Task: estimate the DFT-r2SCAN result for K2Ca4USi4O16 [P-1].
Answer: static relative permittivity 8.8

Q: What does DFT-r2SCAN give for trigonal O14 Tl3 V5 [P31m, #157]?
A: The max. EO coefficient rij is 11.6 pm/V, the max. electro-optic FOM (n³r) is 121 pm/V and the highest n³r normalized by the relative permittivity in the field direction is 5.88 pm/V.

Q: What does DFT-r2SCAN give for trigonal Al1 F6 Li1 Sr1 [P-31c, #163]?
A: The ε_inf is 1.97, the ionic permittivity is 4.69, the refractive index is 1.40, the optical anisotropy Δn is 0.008, the sub-bandgap reflectance is 0.028 and the electronic polarizability volume is 6.64 Å³ per formula unit.
Measurements on Al1 F6 Li1 Sr1 (P-31c) find a refractive index of 1.41 (single crystal, Ce-doped laser host).

Q: What does r²SCAN+U give for Co3V2O8 [Cmc21] (remark: without LO-TO splitting)?
A: The highest-frequency Γ mode without LO–TO splitting is 879 cm^-1.

Task: estimate the r²SCAN and r²SCAN+rVV10 result for monoclinic Al1 As1 Ga2 Se3 [Cm, #8] (remark: signs depend on the cell's orientation).
Answer: electro-optic coefficient r51 -0.85 pm/V, electro-optic coefficient r21 0.80 pm/V, electro-optic coefficient r13 -0.56 pm/V and electro-optic coefficient r62 0.50 pm/V

Task: estimate the DFT-r2SCAN result for wurtzite GaN [P63mc] (at 300 K).
Answer: a-axis lattice thermal conductivity 230 W m-1 K-1, phonon thermal conductivity along b 230 W m-1 K-1 and κ_lat (c axis) 230 W m-1 K-1
As measured, it has a thermal conductivity of 2 W/(cm K) (single crystal, 1e+18 carriers per cm³, in the basal plane, 298 K, n-type, laser flash) and a thermal conductivity of 200 W/(m K) (along c).

Task: estimate the r²SCAN+U result for double perovskite Lu2NiMnO6 (at 300 K).
Answer: single-grain lattice thermal conductivity κl (a axis, 100 nm grain) 4.0 W m-1 K-1, intragrain lattice thermal conductivity along b for a grain size of 100 nm 4.0 W m-1 K-1 and intragranular κ_lat along the c axis (grain size 100 nm) 3.7 W m-1 K-1

Task: estimate the r²SCAN+rVV10 result for orthorhombic In1 S1 Te1 [Cmcm, #63].
Answer: minimum In–S interatomic distance 2.60 angstrom and closest Te–Te contact distance 2.88 angstrom